Calculated properties

compound; symmetry; functional; calculated minimum direct energy gap [eV]
monoclinic Na2BaNpCl8; #10; HSE; 2.61
orthorhombic K2RhS2; #71; HSE; 1.41
monoclinic Fe2O(CO3)2; #15; HSE; 4.11
orthorhombic K2MgCl3F; #71; r²SCAN; 6.00